First-principles data

PET-OMat-S (machine-learned potential) predicts that a sheet of NiO (+1% biaxial strain in its plane) has an energy relative to the unstrained cell of 3.348 meV/atom and a mean in-plane stress, positive in tension of 1.385 N/m.
PET-MAD-S 1.6 (machine-learned potential) gives Ga3AlO6 (Cm) ((001) plane strained biaxially by +3%) an energy relative to the unstrained cell of 20.94 meV/atom and a mean in-plane stress, positive in tension of 10.60 GPa.
DFT-PBE predicts that cubic barium titanate (Pm-3m) ((001) plane strained biaxially by -0.8%) has an energy relative to the unstrained cell of 1.971 meV/atom and a mean in-plane stress, positive in tension of -2.606 GPa.
DFT-PBEsol predicts that SnGe2O6 (C2) (+1% biaxial strain in the (010) plane) has an energy relative to the unstrained cell of 0.453 meV/atom and a mean in-plane stress, positive in tension of 0.681 GPa.
MACE-MPA-0 (machine-learned potential) gives CoCuAl2 (R3m) (under biaxial strain of +3% in the (10-10) plane, other dimensions fixed) an energy relative to the unstrained cell of 18.49 meV/atom and a mean in-plane stress, positive in tension of 6.753 GPa.
MACE-MPA-0 (machine-learned potential) gives Ba2RuNbO6 (P4/mmm) ((110) plane strained biaxially by +0.8%) an energy relative to the unstrained cell of 1.316 meV/atom and a mean in-plane stress, positive in tension of 1.891 GPa.
PBE+D3(BJ) gives a sheet of CuAlI4 (-0.5% biaxial strain in its plane) an energy relative to the unstrained cell of 0.359 meV/atom and a mean in-plane stress, positive in tension of -0.251 N/m.
SevenNet-l3i5 (machine-learned potential) predicts that Co3S4 (Fd-3m) (+2.4% shear strain between [110] and [001]) has an energy relative to the unstrained cell of 0.942 meV/atom and a shear stress of 0.876 GPa.
MACE-MPA-0 (machine-learned potential) predicts that Hf4Zr2NbN7 (C2/m) (uniaxially strained by -1.5% along [001]) has an energy relative to the unstrained cell of 2.434 meV/atom and a uniaxial stress, positive in tension of -4.439 GPa.
DFT-PBEsol predicts that cubic indium nitride (under biaxial strain of -3% in the (001) plane, other dimensions fixed) has an energy relative to the unstrained cell of 28.65 meV/atom and a mean in-plane stress, positive in tension of -10.08 GPa.
DFT-PBEsol predicts that Ti2N2O (Cmc21) (+1.5% biaxial strain in the (010) plane) has an energy relative to the unstrained cell of 3.448 meV/atom and a mean in-plane stress, positive in tension of 2.362 GPa.
PET-OMAD-S (machine-learned potential) gives LiMg14SbO16 (P4/mmm) ((110) plane strained biaxially by -1.5%) an energy relative to the unstrained cell of 4.673 meV/atom and a mean in-plane stress, positive in tension of -5.181 GPa.